Computed values

| Crystal | Symmetry | System | Method | Remark | Result | experimental value |
|---|---|---|---|---|---|---|
| (100)-oriented tetragonal Fe6Zn2C surface | No. 123 | - | DFT (r2SCAN) | - | surface energy γ 1.97 J/m^2 | - |
| cubic Fe3Pd | No. 225 | - | DFT (r2SCAN) | - | mass per unit volume 8.83 g/cc; cohesive energy 4.51 eV/atom; D(EF) 0.62 per eV per atom | - |
| rhombohedral La2CoGaO6 | No. 148 | - | r²SCAN+U | - | atomic volume 11.4 Å^3/atom | - |
| ThHf4N6 | Cmcm | - | r²SCAN+rVV10 | - | atomic volume 12.6 Å^3/atom | - |
| tetragonal GdAgTe2 | No. 113 | temperature: 300, grain: 20 | Boltzmann equation in r²SCAN | without scattering by spins | orientation-averaged phonon thermal conductivity at room temperature from r²SCAN Boltzmann transport calculations 0.98 W m-1 K-1; minimum principal component of κph(300 K) from the BTE at the r²SCAN level 0.97 W m-1 K-1; anisotropy factor κ_lat(max)/κ_lat(min) at room temperature from the BTE with the r2SCAN meta-GGA 1.01; r²SCAN κl,avg at room temperature and grain size d = 20 nm 0.548 W m-1 K-1 | - |
| DyGaO3 | Pnma | - | r²SCAN+rVV10 | - | formation enthalpy -3.09 eV/atom | - |
| tetragonal TiGeSb | No. 129 | - | DFT (r2SCAN) | - | mass per unit volume 7.12 g/cc; energy above the convex hull of competing phases 0 meV per atom; cohesive energy 4.13 eV/atom; D(EF) 0.41 per eV per atom | - |
| orthorhombic Tl3AsSe4 | No. 62 | - | HSEsol | - | net spin moment 0.00 Bohr magnetons per atom | - |
| tetragonal BaTa7O9 | No. 123 | - | DFT (r2SCAN) | - | modulus of rigidity 148 GPa; tensile modulus 367 GPa | - |
| triclinic Fe9Ga2O12 | No. 2 | - | r²SCAN+U | - | net spin moment 0.00 Bohr magnetons per atom | - |
| tetragonal Cr2VO6 | No. 136 | - | DFT (r2SCAN) | - | net spin moment 0.56 Bohr magnetons per atom | - |
| Ti2ZnIn | P4/mmm | (111) surface | DFT (r2SCAN) | - | surface energy γ 1.50 J/m^2 | - |
| monoclinic Cu2ZnSiTe2S2 | No. 5 | - | r²SCAN+rVV10 | - | mass per unit volume 5.15 g/cc; energy above the convex hull of competing phases 75 meV per atom; cohesive energy 3.60 eV/atom | - |
| orthorhombic Co3Be2B | No. 65 | - | DFT (r2SCAN) | - | atomic volume 8.1 Å^3/atom | - |
| monoclinic BiAl(BO3)2 | No. 5 | - | r²SCAN0 | - | atomic volume 13.3 Å^3/atom | - |
| monoclinic K2ThS3 | No. 12 | - | derived from AMSET without the carriers' screening of phonons (r²SCAN's bands fitted to HSE06's, with spin-orbit coupling), and from the phonons' Boltzmann equation (r²SCAN+rVV10) | - | n-type zT_max at 600 K with κ_lat extrapolated from 300 K 0.184 | - |
| tetragonal AgCuCdSnSe4 | No. 82 | - | r²SCAN+rVV10 | - | formation enthalpy -0.40 eV/atom | - |
| monoclinic InGa3O6 | No. 8 | - | hybrid DFT (HSE06) | - | calculated Eg 3.36 eV | (In0.25Ga0.75)2O3 (alloy): band gap = 4.55 eV (PLD film) |
| AgZn2AlS4 | I-4 | temperature: 300 | DFT (r2SCAN) | - | lattice thermal conductivity along the most conductive direction at room temperature (BTE, r2SCAN) 4.10 W m-1 K-1; isotopically pure average lattice thermal conductivity at room temperature (r2SCAN, BTE) 3.88 W m-1 K-1; four-phonon contribution to the total scattering rate of heat-carrying phonons at room temperature (BTE, r2SCAN) 18.1 %; Λ50 at room temperature (phonon BTE, r2SCAN) 136.4 nm; aa component of the lattice thermal conductivity tensor at room temperature (BTE with r2SCAN force constants) 4.10 W m-1 K-1; κ_lat,b (300 K, BTE, r2SCAN) 4.10 W m-1 K-1 | - |
| orthorhombic Ca2CdP2 | No. 36 | - | hybrid DFT (HSE06) | - | formation enthalpy -1.01 eV/atom | - |
| MgZnGa2 | Pnma | - | DFT (r2SCAN) | - | net spin moment 0.00 Bohr magnetons per atom | - |
| Ti3MoAl2 | P-3m1 | - | DFT (r2SCAN) | - | product λ⟨ω²⟩ of EPC constant and mean square phonon frequency in r2SCAN, with any SOC correction 103 meV²; logarithmic moment ω_log of the Eliashberg spectral function at the r2SCAN level, after any spin-orbit correction 20.5 meV | - |
| tetragonal Fe2CoPt4Cu | No. 99 | - | DFT (r2SCAN) | - | maximum on-site magnetic moment 3.30 μB; spontaneous magnetization 1.04 T; magnitude of the spin polarisation P at the Fermi energy 53 %; E(lowest non-FM order) − E(FM) 10 meV per magnetic atom | - |
| Fe5Ge2 | C2/m | (31-1) surface | DFT (r2SCAN) | - | E_vac − EF 4.58 eV | - |
| tetragonal thallium gallium telluride | No. 140 | temperature: 300 | Boltzmann equation in PBEsol | - | directionally averaged lattice thermal conductivity κl at room temperature from the phonon BTE with PBEsol force constants 0.54 W m-1 K-1; phonon thermal conductivity κph in the direction where it is lowest, from the Boltzmann equation with the PBEsol functional at room temperature 0.29 W m-1 K-1; lattice thermal conductivity anisotropy κ_max/κ_min at room temperature (PBEsol, BTE) 3.53; phonon ⟨Γ/ω⟩ at room temperature (PBEsol, BTE) 7.65 %; fraction of lattice thermal conductivity due to wave-like tunneling at room temperature from the Boltzmann transport equation with PBEsol 13.40 % | thermal conductivity = 0.5 W/(m K) (TlSe type) |
| orthorhombic BaAg3Al5 | No. 63 | - | DFT-PBEsol | - | net spin moment 0.00 Bohr magnetons per atom | - |
| tetragonal NaPtGe3 | No. 107 | - | isotropic Eliashberg theory in r²SCAN | - | Tc (iso. Eliashberg, r2SCAN) 4.9 K | - |
| TlHf3S6 | P-3m1 | - | G₀W₀@r²SCAN | - | inelastic lifetime τ of 2 eV electrons in the G0W0 approximation 2.4 fs; G₀W₀ IMFP for 2 eV electrons 1.1 nm; G₀W₀ IMFP for 5 eV electrons 0.9 nm; G0W0 hole lifetime at 2 eV 11.1 fs; G0W0 hole inelastic mean free path at 2 eV 3.5 nm | - |
| Cs4P2Se9 | C2/c | - | r²SCAN's bands fitted to HSE06's (with spin-orbit coupling) | - | HSE06 band gap of the underlying bands, including spin–orbit coupling 2.42 eV | - |
| ReSi | P213 | - | G₀W₀@r²SCAN | - | inelastic lifetime τ of 2 eV electrons in the G0W0 approximation 7.2 fs; G₀W₀ IMFP for 2 eV electrons 1.5 nm; G₀W₀ IMFP for 5 eV electrons 1.0 nm; G0W0 hole lifetime at 2 eV 4.6 fs; G0W0 hole inelastic mean free path at 2 eV 1.5 nm | - |
| trigonal GaGeO3 | No. 162 | temperature: 300 | DFT-PBEsol | - | κL along the c axis at room temperature from the phonon BTE with PBEsol 17.71 W m-1 K-1 | - |
| tetragonal BaInGeF | No. 129 | - | hybrid DFT (HSE06) | - | mass per unit volume 5.85 g/cc; energy above the convex hull of competing phases 28 meV per atom | - |